{"compound": "C10H10O6", "space_group": "C2/c", "method": "r2SCAN+rVV10 shifted to the HSE06 gap", "onset of direct absorption at 1 per μm [eV]": 3.03, "theoretical onset above band gap [eV]": 0.01, "onset of direct absorption at 10 per μm [eV]": 3.26, "direct absorption at 589 nm [per μm]": 0.00, "efficiency of an ideal solar cell 0.5 μm thick by direct absorption [%]": 4.1}
{"compound": "CsRbGeO2S", "space_group": "C2/m", "method": "r2SCAN", "hole mass (along b) [m_e]": 1.0, "hole mass (at 5° from the normal to the ab plane) [m_e]": 2.0, "hole mass (at 5° from a) [m_e]": 6.3}